Calculated properties

1. kesterite copper magnesium tin selenide: an optimally tuned hybrid (PBE-based, with a spin-orbit correction) calculated excess of the least direct gap over the band gap, by the optimally tuned hybrid 0.00 eV
2. ordered Ga0.2Al0.8Sb in Imm2, No. 44: an optimally tuned hybrid (PBE-based, with a spin-orbit correction) calculated excess of the least direct gap over the band gap, by the optimally tuned hybrid 0.33 eV